Calculated properties

| Formula | Space group | System | Method | Remark | Result | measured |
|---|---|---|---|---|---|---|
| BiIrTe(001) slab | P2_13, no. 198 | t_film = 9.8 Å | hybrid DFT (HSE06) | - | calculated lowest direct bandgap 0.677 eV | - |
| ordered AlP0.8Sb0.2 | I-4, no. 82 | - | hybrid DFT (HSE06) | - | calculated largest eigenvalue gap in the neighborhood of the Fermi level 2.046 eV; calculated occupied-unoccupied gap 2.046 eV | - |
| Fe2Ni3Pt2 | I4/mmm, no. 139 | - | PET-OMat-S (machine-learned potential) | - | volume per atom 12.6 Å³ per atom | - |
| hexagonal SnTi3(10-10) slab | - | t_film = 15.2 Å | DFT (PBEsol) | - | density of electronic states g(E) within roughly 0.2 eV on either side of the Fermi level 1.294 states/eV per atom | - |
| ordered PtSe1.5Te0.5 | P2/m, no. 10 | neutral missing tellurium atom, supercell size: 24 atoms | optB88-vdW | - | density of electronic states g(E) within roughly 0.4 eV on either side of the Fermi level 0.353 states/eV per atom | - |
| PdTlY | P31m, no. 157 | substitutional gold on the thallium site, 1 in every 9 substituted | SOGGA | - | density of electronic states g(E) within roughly 0.4 eV on either side of the Fermi level 0.631 states/eV per atom | - |
| AuCu | Pmma, no. 51 | - | DFT (PBEsol) | - | density of electronic states g(E) within roughly 0.4 eV on either side of the Fermi level 0.283 states/eV per atom | - |
| Cs2AsTe3 | P21/c | neutral Cs vacancy (7-fold site), 24-atom cell | DFT (r2SCAN) | - | average outward displacement of the defect's nearest neighbors 0.039 Å; largest displacement magnitude among host-lattice atoms 0.445 Å | - |
| Pb8ScZr7 | Cm, no. 8 | - | PET-OMAD-S (machine-learned potential) | - | shear modulus (VRH average) 29.30 GPa; Young's modulus E in the Hill approximation 79.00 GPa; ω_max(Γ) of the simulation cell 195.5 cm^-1; Hill-averaged Poisson ratio 0.348; aggregate compressional wave velocity VP 3.521 km s⁻¹; transverse wave speed cT in a polycrystalline solid 1.700 km s⁻¹ | - |
| As2W | C2/m, no. 12 | neutral antisite arsenic on the tungsten sublattice, supercell size: 36 atoms | DFT (r2SCAN) | - | density of electronic states g(E) within roughly 0.4 eV on either side of the Fermi level 0.356 states/eV per atom | - |
| ordered Hf0.25Zr0.25Ti0.5S2 | C2/m, no. 12 | isolated sheet, number of layers: 1 | r2SCAN+D3(BJ) | doubtful | conduction-band effective mass 0.54 mₑ | - |
| CoFe5 | P-1, no. 2 | - | hybrid DFT (HSE06) | - | density of electronic states g(E) within roughly 0.4 eV on either side of the Fermi level 0.408 states/eV per atom; spin polarisation of the electronic states near the Fermi level -47.47 %; largest local spin magnetic moment μ_spin 3.188 μ_B | - |
| ordered Mg0.5Cd0.25Zn0.25O | Cm, no. 8 | - | DFT (LDA) | - | calculated lowest direct bandgap 1.214 eV | - |
| ordered Li2S0.5Se0.5 | P4/mmm, no. 123 | - | DFT (PBEsol) | - | single-crystal elastic constant C13 20.30 GPa; single-crystal elastic constant C33 76.22 GPa; single-crystal elastic constant C44 30.42 GPa; aggregate compressional wave velocity VP 5.799 km s⁻¹; transverse wave speed cT in a polycrystalline solid 3.560 km s⁻¹; elastic-constant Debye temperature TD 459.0 K | - |
| La4GeAsS2 | P2/m | neutral As vacancy, 32-atom cell | DFT (LDA) | - | density of electronic states g(E) within roughly 0.4 eV on either side of the Fermi level 0.397 states/eV per atom | - |
| Fe3Si4 | C2/m, no. 12 | - | SevenNet-l3i5 (machine-learned potential) | - | ΔEf -0.38 eV/atom | - |
| BrIK | C2/m, no. 12 | - | DFT (PBEsol) | - | average nearest-neighbor distance for iodine atoms 3.132 Å | - |
| Ir6Ti5Zn(001) slab | Immm, no. 71 | t_film = 6.2 Å | HSE12s | - | E_vac − EF 4.76 eV | - |
| 1T-HfTe2 | P-3m1 | - | r2SCAN+D3(BJ) | - | unit-cell parameter a 3.971 Å; c-axis length 6.769 Å; density 7.792 g cm⁻³; mean nearest-neighbour (NN) spacing 2.881 Å; mean separation ⟨d⟩ between tellurium and its 3 closest neighbors 2.881 Å | a = 3.949, c = 6.651 Å (octahedral coordination) |
| CaCuO2 | P4/mmm | - | r2SCAN+D4 | - | density of electronic states g(E) within roughly 0.4 eV on either side of the Fermi level 0.171 states/eV per atom | - |
| HfMoSb4(010) slab | Cm, no. 8 | t_film = 5.4 Å | hybrid DFT (HSE06) | doubtful: it includes the strain energy of another functional's geometry | surface energy γ 1.32 J m-2 | - |
| CuPd12PtTaV | Immm, no. 71 | - | DFT (PBEsol) | - | ΔEf -0.26 eV/atom | - |
| Al3Nb5(101) slab | I4/mcm, no. 140 | t_film = 6.8 Å | DFT (PBEsol) | - | density of electronic states g(E) within roughly 0.2 eV on either side of the Fermi level 0.883 states/eV per atom | - |
| B2CRh2Sm | I4/mmm, no. 139 | - | PBEsol+U | - | density of electronic states g(E) within roughly 0.2 eV on either side of the Fermi level 0.402 states/eV per atom; spin polarisation of the electronic states near the Fermi level 5.52 %; largest local spin magnetic moment μ_spin 5.062 μ_B | - |